Calculations on MgNb<sub>2</sub>O<sub>4</sub> in Pnnm, #58 with HSE06 yield a theoretical energy gap of 2.19 eV.